Simulation summary

r2SCAN molecular dynamics gives the recoil ejection of O from the surface of aluminum (110) (clean starting surface, added oxygen coverage 8.9 nm⁻²) (outward normal impulse on an outermost oxygen atom bound to the surface via 2 aluminum neighbors, recoil energy 11.0 eV, one trajectory in a 0.90 nm² simulation cell at 0 K) a force pulling the O back (at 4.78 fs) of 4.88 eV/Å, a force pulling the O back (at 10.17 fs) of 5.84 eV/Å, a force pulling the O back (at 15.67 fs) of 4.13 eV/Å, a force pulling the O back (at 23.82 fs) of 1.93 eV/Å, a force pulling the O back (at 33.53 fs) of 1.62 eV/Å and a force pulling the O back (at 45 fs) of 1.16 eV/Å.
r2SCAN molecular dynamics gives the recoil ejection of O from the surface of surface obtained by adding 11.2 O atoms per nm² to the bare (100) face of TiN (outward normal impulse on an outermost oxygen atom bound to the surface via 2 titanium neighbors, recoil energy 10.04 eV, one trajectory in a 0.71 nm² simulation cell at 0 K) a force pulling the O back (at 67.96 fs) of 0.22 eV/Å.
r2SCAN molecular dynamics gives the recoil ejection of O from the surface of (111) face of Cu2O with no adsorbed species (PKA: O with 3 O–Cu bonds to the surface, depth from topmost atom: 0.01 Å, E_PKA = 7.197 eV, direction: outward normal, cell: 1.24 nm², temperature: 0 K, one trajectory) a force pulling the O back (at 5.94 fs) of 4.19 eV/Å, a force pulling the O back (at 12.99 fs) of 4.97 eV/Å, a force pulling the O back (at 23.17 fs) of 1.53 eV/Å, a force pulling the O back (at 34.65 fs) of 0.94 eV/Å, a force pulling the O back (at 51.74 fs) of 0.51 eV/Å and a force pulling the O back (at 72.74 fs) of 0.16 eV/Å.
r2SCAN molecular dynamics predicts that the recoil ejection of O from the surface of fluorinated bixbyite Y2O3(111), with 9.3 F per nm² (PKA: O with 3 O–Y bonds to the surface, depth from topmost atom: 0.35 Å, E_PKA = 10.97 eV, direction: outward normal, cell: 1.94 nm², temperature: 0 K, one trajectory) has a force pulling the O back (at 4.75 fs) of 3.71 eV/Å, a force pulling the O back (at 9.96 fs) of 5.03 eV/Å, a force pulling the O back (at 15.02 fs) of 4.67 eV/Å, a force pulling the O back (at 22.42 fs) of 2.50 eV/Å, a force pulling the O back (at 31.33 fs) of 1.07 eV/Å and a force pulling the O back (at 39.61 fs) of 0.78 eV/Å.